Simulation summary

compound  symmetry  case  observed  theory  remark  result
RhIr<sub>2</sub>Te<sub>8</sub>  P-1  -  -  HSE06  -  average DOS within approximately ±0.4 eV of the Fermi level 0.274 states/eV per atom
Mg7Sn  Fm-3m  +1% biaxial strain in the (001) plane  -  PBEsol  -  average DOS within approximately ±0.2 eV of the Fermi level 0.395 states/eV per atom; E<sub>strain</sub> 1.030 meV per atom; mean in-plane stress σ<sub>∥</sub> (positive = tensile) 0.649 GPa
PtBaS<sub>3</sub>  P6<sub>3</sub>/mmc  -  -  PET-OMat-S (machine-learned potential)  -  stiffness matrix element C11 78.76 GPa; stiffness matrix element C12 31.35 GPa; stiffness matrix element C13 16.43 GPa; stiffness matrix element C33 86.59 GPa; stiffness matrix element C44 -13.39 GPa
GaHgIr<sub>2</sub>  Fm-3m  -  -  PET-MAD-S 1.6 (machine-learned potential)  -  volume per atom 15.6 Å3/atom
K2Fe2AlGaH12  C2  +3% biaxial strain in the (001) plane, other dimensions held  -  PBEsol  -  electron effective mass 1.30 mₑ
CdAs2  Pna21  -  CdAs2 (tetragonal, I4122): formation enthalpy -17.5 kJ/mol (298 K)  r2SCAN  -  ΔH<sub>f</sub> -0.15 eV per atom
MnCaO<sub>2</sub>  P4/mmm  -  -  PBEsol  not the ground state  ΔH<sub>f</sub> -2.26 eV per atom
ZrSi<sub>2</sub>O<sub>6</sub>  C222  at 5 GPa  -  optB88-vdW  doubtful  direction-averaged hole mass m<sub>h</sub> (harmonic mean) 1.693 mₑ
ordered Ba<sub>0.25</sub>Sr<sub>0.75</sub>O<sub>2</sub>  Fmmm  -1% uniaxial strain along [001]  -  PBEsol  -  computed band gap 2.06 eV
Hf<sub>6</sub>NO  P-3  +2% biaxial strain in the (0001) plane  -  PET-MAD-S 1.6 (machine-learned potential)  -  volume per atom 17.6 Å3/atom
Li2TlICl2  I-42m  -  -  rMS-RPBEl  -  ΔH<sub>f</sub> -1.34 eV per atom
YSeCl  Pmmn  -  -  MACE-MPA-0+D3(BJ) (machine-learned potential)  -  volume per atom 28.5 Å3/atom